Calculations on SrGa4Te7 in Pmn21 with r²SCAN+rVV10 shifted to the HSE06 gap yield a static index of refraction (electronic only) of 2.87, a high-frequency dielectric constant ε∞ of 8.26, a refractive index at a wavelength of 589 nm of 3.39, a Δn (long-wavelength limit) of 0.138, a birefringence at 589 nm of 0.205 and a lowest photon energy with direct absorption coefficient α_dir ≥ 1 μm⁻¹ of 2.00 eV.

With r²SCAN shifted to the HSE06 gap, we obtain for KLiF2 (potassium lithium fluoride) in P4/nmm a static index of refraction (electronic only) of 1.40, a high-frequency dielectric constant ε∞ of 1.95, a refractive index at a wavelength of 589 nm of 1.40, a Δn (long-wavelength limit) of 0.004, a birefringence at 589 nm of 0.004 and an Abbe coefficient of 110.

With r²SCAN shifted to the HSE06 gap, we obtain for ZnTiO3 (zinc titanium oxide) in R-3c a static index of refraction (electronic only) of 2.32, a high-frequency dielectric constant ε∞ of 5.36, a refractive index at a wavelength of 589 nm of 2.41, a Δn (long-wavelength limit) of 0.017, a birefringence at 589 nm of 0.013 and an Abbe coefficient of 18.

Calculations on C10H11F3O2S in P21 with r²SCAN+rVV10 shifted to the HSE06 gap yield a static index of refraction (electronic only) of 1.68, a high-frequency dielectric constant ε∞ of 2.81, a refractive index at a wavelength of 589 nm of 1.71, a Δn (long-wavelength limit) of 0.118, a birefringence at 589 nm of 0.130 and an Abbe coefficient of 30.

Calculations on C11H18BNO5 in P21 with r²SCAN+rVV10 shifted to the HSE06 gap yield a static index of refraction (electronic only) of 1.66, a high-frequency dielectric constant ε∞ of 2.75, a refractive index at a wavelength of 589 nm of 1.68, a Δn (long-wavelength limit) of 0.168, a birefringence at 589 nm of 0.186 and an Abbe coefficient of 33.

With r²SCAN+rVV10 shifted to the HSE06 gap, we obtain for GeIBr in P3m1 a static index of refraction (electronic only) of 2.63, a high-frequency dielectric constant ε∞ of 6.91, a refractive index at a wavelength of 589 nm of 2.87, a Δn (long-wavelength limit) of 0.133, a birefringence at 589 nm of 0.190 and an Abbe coefficient of 8.4.

Calculations on C4H12Cl2CoN20 in P4nc with r²SCAN+rVV10 shifted to the HSE06 gap yield a static index of refraction (electronic only) of 1.72, a high-frequency dielectric constant ε∞ of 2.97, a refractive index at a wavelength of 589 nm of 1.74, a Δn (long-wavelength limit) of 0.059, a birefringence at 589 nm of 0.062 and an Abbe coefficient of 48.

With r²SCAN shifted to the HSE06 gap, we obtain for RaCO3 in Pnma a static index of refraction (electronic only) of 1.65, a high-frequency dielectric constant ε∞ of 2.72, a refractive index at a wavelength of 589 nm of 1.66, a Δn (long-wavelength limit) of 0.133, a birefringence at 589 nm of 0.140 and an Abbe coefficient of 66.

Calculations on Sr2MnSn2O8 (strontium manganese tin oxide) in C2/m with r²SCAN+U shifted to the HSE06 gap yield a static index of refraction (electronic only) of 1.94, a high-frequency dielectric constant ε∞ of 3.78, a refractive index at a wavelength of 589 nm of 1.99, a Δn (long-wavelength limit) of 0.085, a birefringence at 589 nm of 0.103 and an Abbe coefficient of 25.

Calculations on Ba2BiAlO6 (barium bismuth aluminum oxide) in Fm-3m with r²SCAN shifted to the HSE06 gap yield a static index of refraction (electronic only) of 2.21, a high-frequency dielectric constant ε∞ of 4.88, a refractive index at a wavelength of 589 nm of 2.29, a lowest photon energy with direct absorption coefficient α_dir ≥ 1 μm⁻¹ of 1.60 eV, a calculated offset of the absorption onset above the band gap of 0.41 eV and a lowest photon energy with direct absorption coefficient α_dir ≥ 10 μm⁻¹ of 2.96 eV.

With r²SCAN+rVV10 shifted to the HSE06 gap, we obtain for K5AuP2 (potassium gold phosphide) in P63/mmc a static index of refraction (electronic only) of 2.41, a high-frequency dielectric constant ε∞ of 5.79, a refractive index at a wavelength of 589 nm of 3.13, a Δn (long-wavelength limit) of 0.653, a birefringence at 589 nm of 1.604 and a lowest photon energy with direct absorption coefficient α_dir ≥ 1 μm⁻¹ of 1.70 eV.

With r²SCAN shifted to the HSE06 gap, we obtain for CsZn4P3 in P4/mmm a static index of refraction (electronic only) of 2.95, a high-frequency dielectric constant ε∞ of 8.69, a refractive index at a wavelength of 589 nm of 3.27, a Δn (long-wavelength limit) of 0.132, a birefringence at 589 nm of 0.139 and a lowest photon energy with direct absorption coefficient α_dir ≥ 1 μm⁻¹ of 2.25 eV.

Calculations on C11H15N3O2 in C2/c with r²SCAN+rVV10 shifted to the HSE06 gap yield a static index of refraction (electronic only) of 1.84, a high-frequency dielectric constant ε∞ of 3.37, a refractive index at a wavelength of 589 nm of 1.93, a Δn (long-wavelength limit) of 0.551, a birefringence at 589 nm of 0.695 and an Abbe coefficient of 10.

With r²SCAN shifted to the HSE06 gap, we obtain for thomsenolite (NaCaAlF6·H2O) a static index of refraction (electronic only) of 1.42, a high-frequency dielectric constant ε∞ of 2.01, a refractive index at a wavelength of 589 nm of 1.42, a Δn (long-wavelength limit) of 0.013, a birefringence at 589 nm of 0.013 and an Abbe coefficient of 120. Experiment gives NaCaAlF6·H2O (P21/c) a refractive index of 1.414 (thomsenolite, at 589 nm, single listed value) and a size of the birefringence of 0.008 (thomsenolite, single crystal, at 589 nm).

With r²SCAN shifted to the HSE06 gap, we obtain for Ra3Tc2O7 (radium technetium oxide) in I4/mmm a static index of refraction (electronic only) of 2.38, a high-frequency dielectric constant ε∞ of 5.65, a refractive index at a wavelength of 589 nm of 2.54, a Δn (long-wavelength limit) of 0.046, a birefringence at 589 nm of 0.095 and a lowest photon energy with direct absorption coefficient α_dir ≥ 1 μm⁻¹ of 3.19 eV.

Calculations on LaH2Br in R-3m with r²SCAN+rVV10 shifted to the HSE06 gap yield a static index of refraction (electronic only) of 2.17, a high-frequency dielectric constant ε∞ of 4.70, a refractive index at a wavelength of 589 nm of 2.27, a Δn (long-wavelength limit) of 0.092, a birefringence at 589 nm of 0.117 and an Abbe coefficient of 15.

With r²SCAN+rVV10 shifted to the HSE06 gap, we obtain for SrSnBr4 (strontium tin bromide) in P2/m a static index of refraction (electronic only) of 2.02, a high-frequency dielectric constant ε∞ of 4.10, a refractive index at a wavelength of 589 nm of 2.11, a Δn (long-wavelength limit) of 0.086, a birefringence at 589 nm of 0.096 and an Abbe coefficient of 15.

Calculations on SrZrF6 (strontium zirconium fluoride) in Fm-3m with r²SCAN shifted to the HSE06 gap yield a static index of refraction (electronic only) of 1.36, a high-frequency dielectric constant ε∞ of 1.84, a refractive index at a wavelength of 589 nm of 1.36, an Abbe coefficient of 82, a lowest photon energy with direct absorption coefficient α_dir ≥ 1 μm⁻¹ of 9.51 eV and a calculated offset of the absorption onset above the band gap of 0.17 eV.

With r²SCAN shifted to the HSE06 gap, we obtain for LiScNiGe (lithium scandium nickel germanide) in F-43m a static index of refraction (electronic only) of 4.31, a high-frequency dielectric constant ε∞ of 18.6, a refractive index at a wavelength of 589 nm of 4.69, a lowest photon energy with direct absorption coefficient α_dir ≥ 1 μm⁻¹ of 1.29 eV, a calculated offset of the absorption onset above the band gap of 0.43 eV and a lowest photon energy with direct absorption coefficient α_dir ≥ 10 μm⁻¹ of 1.33 eV.

Calculations on CeAs2O6F2 in P-3m1 with r²SCAN+rVV10 shifted to the HSE06 gap yield a static index of refraction (electronic only) of 1.80, a high-frequency dielectric constant ε∞ of 3.23, a refractive index at a wavelength of 589 nm of 1.85, a Δn (long-wavelength limit) of 0.145, a birefringence at 589 nm of 0.165 and an Abbe coefficient of 20.

Calculations on RbKFe2S4 (rubidium potassium iron sulfide) in C2 with r²SCAN+rVV10 shifted to the HSE06 gap yield a static index of refraction (electronic only) of 2.25, a high-frequency dielectric constant ε∞ of 5.08, a refractive index at a wavelength of 589 nm of 2.48, a Δn (long-wavelength limit) of 0.295, a birefringence at 589 nm of 0.402 and a lowest photon energy with direct absorption coefficient α_dir ≥ 1 μm⁻¹ of 2.63 eV.

With r²SCAN+U shifted to the HSE06 gap, we obtain for FePdF6 (iron palladium fluoride) in R-3 a static index of refraction (electronic only) of 1.82, a high-frequency dielectric constant ε∞ of 3.33, a refractive index at a wavelength of 589 nm of 1.93, a Δn (long-wavelength limit) of 0.091, a birefringence at 589 nm of 0.091 and a lowest photon energy with direct absorption coefficient α_dir ≥ 1 μm⁻¹ of 2.37 eV.

Calculations on CdNpTiO6 (cadmium neptunium titanium oxide) in P-31c with r²SCAN shifted to the HSE06 gap yield a static index of refraction (electronic only) of 2.21, a high-frequency dielectric constant ε∞ of 4.87, a refractive index at a wavelength of 589 nm of 2.28, a Δn (long-wavelength limit) of 0.265, a birefringence at 589 nm of 0.298 and an Abbe coefficient of 22.

Calculations on C5H11NO in P21/c with r²SCAN+rVV10 shifted to the HSE06 gap yield a static index of refraction (electronic only) of 1.56, a high-frequency dielectric constant ε∞ of 2.44, a refractive index at a wavelength of 589 nm of 1.57, a Δn (long-wavelength limit) of 0.093, a birefringence at 589 nm of 0.099 and an Abbe coefficient of 64.

Calculations on Na4Ce3NdS8 in R-3m with r²SCAN shifted to the HSE06 gap yield a static index of refraction (electronic only) of 2.07, a high-frequency dielectric constant ε∞ of 4.28, a refractive index at a wavelength of 589 nm of 2.13, a Δn (long-wavelength limit) of 0.112, a birefringence at 589 nm of 0.130 and an Abbe coefficient of 21.

Calculations on C20H22CuO4 in P-1 with r²SCAN+rVV10 shifted to the HSE06 gap yield a static index of refraction (electronic only) of 1.83, a high-frequency dielectric constant ε∞ of 3.35, a refractive index at a wavelength of 589 nm of 1.92, a Δn (long-wavelength limit) of 0.559, a birefringence at 589 nm of 0.690 and an Abbe coefficient of 11.

With r²SCAN shifted to the HSE06 gap, we obtain for Na2HoMoO8P in Ibca a static index of refraction (electronic only) of 1.74, a high-frequency dielectric constant ε∞ of 3.02, a refractive index at a wavelength of 589 nm of 1.76, a Δn (long-wavelength limit) of 0.045, a birefringence at 589 nm of 0.047 and an Abbe coefficient of 40.

Calculations on PbNiIO6 in P312 with r²SCAN shifted to the HSE06 gap yield a static index of refraction (electronic only) of 2.33, a high-frequency dielectric constant ε∞ of 5.45, a refractive index at a wavelength of 589 nm of 2.61, a Δn (long-wavelength limit) of 0.198, a birefringence at 589 nm of 0.790 and a lowest photon energy with direct absorption coefficient α_dir ≥ 1 μm⁻¹ of 1.74 eV.

Calculations on Ba2BiCl (barium bismuth chloride) in R-3m with r²SCAN shifted to the HSE06 gap + SOC yield a static index of refraction (electronic only) of 2.73, a high-frequency dielectric constant ε∞ of 7.47, a refractive index at a wavelength of 589 nm of 2.98, a Δn (long-wavelength limit) of 0.052, a birefringence at 589 nm of 0.618 and a lowest photon energy with direct absorption coefficient α_dir ≥ 1 μm⁻¹ of 1.14 eV.

Calculations on CsCaTiF6 (cesium calcium titanium fluoride) in C2/m with r²SCAN+U shifted to the HSE06 gap yield a static index of refraction (electronic only) of 1.46, a high-frequency dielectric constant ε∞ of 2.13, a refractive index at a wavelength of 589 nm of 1.48, a Δn (long-wavelength limit) of 0.018, a birefringence at 589 nm of 0.037 and an Abbe coefficient of 32.

Calculations on SnSb2Se5 in P1 with r²SCAN+rVV10 shifted to the HSE06 gap yield a static index of refraction (electronic only) of 2.71, a high-frequency dielectric constant ε∞ of 7.34, a refractive index at a wavelength of 589 nm of 3.09, a Δn (long-wavelength limit) of 0.335, a birefringence at 589 nm of 0.437 and a lowest photon energy with direct absorption coefficient α_dir ≥ 1 μm⁻¹ of 2.28 eV.

Calculations on RaAu2O4 (radium gold oxide) in I41/a with r²SCAN shifted to the HSE06 gap yield a static index of refraction (electronic only) of 2.32, a high-frequency dielectric constant ε∞ of 5.39, a refractive index at a wavelength of 589 nm of 2.43, a Δn (long-wavelength limit) of 0.230, a birefringence at 589 nm of 0.273 and an Abbe coefficient of 15.